DFT results

| Formula | Space group | Case | Method | Remark | Result |
|---|---|---|---|---|---|
| cobalt | P6$_{3}$/mmc, #194 | free-standing (11$\bar{2}$0) nanofilm (thickness 1.84 nm), 15-monolayer film, J ∥ [0001], 300 K | r2SCAN on rescaled PBEsol geometries | not checked against measurements; a lower magnetic state may have been missed | ballistic conductance per width 24.8 G₀/nm; ballistic conductance per cross-sectional area 1.03 ×10¹⁵ S/m²; ratio to the bulk's ballistic conductance per area 0.757; ratio to the bulk's conductivity (at the same constant relaxation time) 0.774; share of the ballistic conductance in the majority spin channel 45 % |
| diplatinum silicide | I4/mmm, #139 | free-standing (001) nanofilm (thickness 0.4 nm), 3 atomic planes, both outermost planes Si, [110] transport at 300 K | PBEsol + non-self-consistent spin-orbit coupling on rescaled r2SCAN geometries | not checked against measurements | ballistic conductance per width (Fermi level shifted by -0.2 eV) 1.94 G₀/nm; ballistic conductance per width (Fermi level shifted by -0.1 eV) 1.47 G₀/nm; ballistic conductance per width (Fermi level shifted by +0.1 eV) 1.59 G₀/nm; ballistic conductance per width (Fermi level shifted by +0.2 eV) 1.34 G₀/nm |
| ruthenium monosilicide | Pm$\bar{3}$m, #221 | free-standing (100) nanofilm (thickness 3.06 nm), 21 atomic planes, both outermost planes Si, [011] transport at 300 K | PBEsol on rescaled r2SCAN geometries | not checked against measurements | ballistic conductance per width (Fermi level shifted by -0.2 eV) 21.4 G₀/nm; ballistic conductance per width (Fermi level shifted by -0.1 eV) 20.1 G₀/nm; ballistic conductance per width (Fermi level shifted by +0.1 eV) 17.9 G₀/nm; ballistic conductance per width (Fermi level shifted by +0.2 eV) 17.4 G₀/nm |
| platinum | Fm$\bar{3}$m, #225 | free-standing (111) nanofilm (thickness 1.13 nm), slab of 5 atomic layers, ordered N adlayer (7.5 atoms/nm²) on the top surface, 300 K, transport along [1$\bar{2}$1] | r2SCAN on rescaled PBEsol geometries | not checked against measurements | ballistic conductance per width (Fermi level shifted by -0.2 eV) 18.8 G₀/nm; ballistic conductance per width (Fermi level shifted by -0.1 eV) 19.5 G₀/nm; ballistic conductance per width (Fermi level shifted by +0.1 eV) 16.2 G₀/nm; ballistic conductance per width (Fermi level shifted by +0.2 eV) 14.5 G₀/nm |
| ditantalum nitride | P$\bar{3}$m1, #164 | free-standing (0001) nanofilm (thickness 2.45 nm), 15 atomic planes, Ta termination top and bottom, bulk-truncated d$_{12}$(Ta–N) = 1.26 Å, 300 K, I ∥ [1$\bar{1}$00] | RPBE on rescaled r2SCAN geometries | not checked against measurements | ballistic conductance per width (Fermi level shifted by -0.2 eV) 19.2 G₀/nm; ballistic conductance per width (Fermi level shifted by -0.1 eV) 17.2 G₀/nm; ballistic conductance per width (Fermi level shifted by +0.1 eV) 16.7 G₀/nm; ballistic conductance per width (Fermi level shifted by +0.2 eV) 16.7 G₀/nm |
| niobium | Im$\bar{3}$m, #229 | free-standing (111) nanofilm (thickness 1.82 nm), 19-monolayer film, J ∥ [1$\bar{2}$1], 300 K | RPBE on rescaled r2SCAN geometries | not checked against measurements; functionals differ widely on its moments | ballistic conductance per width (Fermi level shifted by -0.2 eV) 20.3 G₀/nm; ballistic conductance per width (Fermi level shifted by -0.1 eV) 16.8 G₀/nm; ballistic conductance per width (Fermi level shifted by +0.1 eV) 13.9 G₀/nm; ballistic conductance per width (Fermi level shifted by +0.2 eV) 13.2 G₀/nm |
| Pt$_{2}$Al$_{3}$ | P$\bar{3}$m1, #164 | free-standing (10$\bar{1}$0) nanofilm (thickness 2.99 nm), 25 atomic planes, both outermost planes Al, [0001] transport at 300 K | PBEsol on rescaled r2SCAN geometries | not checked against measurements | ballistic conductance per width 10.3 G₀/nm; ballistic conductance per cross-sectional area 0.266 ×10¹⁵ S/m²; ratio to the bulk's ballistic conductance per area 0.807; ratio to the bulk's conductivity (at the same constant relaxation time) 0.728 |
| titanium disilicide | Fddd, #70 | free-standing (111) nanofilm (thickness 0.87 nm), axes labelled so that a is shortest and c longest, 14-layer slab, both surfaces Si-terminated, cut plane 0.28 Å above the next Si layer, 4.4 Cl atoms/nm² in an ordered overlayer on the upper surface, T = 300 K, transport along [10$\bar{1}$] | PBEsol on rescaled r2SCAN geometries | not checked against measurements | ballistic conductance per width (Fermi level shifted by -0.2 eV) 4.06 G₀/nm; ballistic conductance per width (Fermi level shifted by -0.1 eV) 3.51 G₀/nm; ballistic conductance per width (Fermi level shifted by +0.1 eV) 4.19 G₀/nm; ballistic conductance per width (Fermi level shifted by +0.2 eV) 4.20 G₀/nm |
| tantalum disilicide | P6$_{2}$22, #180 | free-standing (10$\bar{1}$1) nanofilm (thickness 0.78 nm), 20 atomic planes thick, silicon outermost on each side, initially 0.67 Å from the silicon plane beneath, conduction along [11$\bar{2}$$\bar{3}$] at 300 K | PBEsol + non-self-consistent spin-orbit coupling on rescaled r2SCAN geometries | not checked against measurements | ballistic conductance per width (Fermi level shifted by -0.2 eV) 1.75 G₀/nm; ballistic conductance per width (Fermi level shifted by -0.1 eV) 1.52 G₀/nm; ballistic conductance per width (Fermi level shifted by +0.1 eV) 2.45 G₀/nm; ballistic conductance per width (Fermi level shifted by +0.2 eV) 3.17 G₀/nm |
| ScAl | Pm-3m | free-standing 1.91 nm thick (110) film, 8 atomic layers, 300 K, current along [1-10] | RPBE on rescaled r2SCAN geometries | not checked against measurements | ballistic conductance per width 9.64 G₀/nm; ballistic conductance per cross-sectional area 0.387 ×10¹⁵ S/m²; ratio to the bulk's ballistic conductance per area 0.998; ratio to the bulk's conductivity (at the same constant relaxation time) 0.728 |
| zirconium trialuminide | I4/mmm, #139 | free-standing (101) nanofilm (thickness 0.44 nm), D0_23, 9 layers, both faces aluminum-terminated, cutting plane 0.49 Å above the next aluminum layer, 300 K, conduction along [1$\bar{1}$$\bar{1}$] | PBEsol + non-self-consistent spin-orbit coupling on rescaled r2SCAN geometries | not checked against measurements; the relaxation wasn't fully converged; functionals differ widely on its moments | ballistic conductance per width 3.19 G₀/nm; ballistic conductance per cross-sectional area 0.565 ×10¹⁵ S/m²; ratio to the bulk's ballistic conductance per area 1.80; ratio to the bulk's conductivity (at the same constant relaxation time) 0.787 |
| ditungsten nitride | I4$_{1}$/amd, #141 | free-standing (100) nanofilm (thickness 0.21 nm), 1 monolayer, 300 K, transport along [001] | RPBE on rescaled r2SCAN geometries | not checked against measurements | ballistic conductance per width 2.96 G₀/nm; ballistic conductance per cross-sectional area 1.06 ×10¹⁵ S/m²; ratio to the bulk's ballistic conductance per area 1.47; ratio to the bulk's conductivity (at the same constant relaxation time) 1.35; share of the ballistic conductance in the better-conducting spin channel 50 % |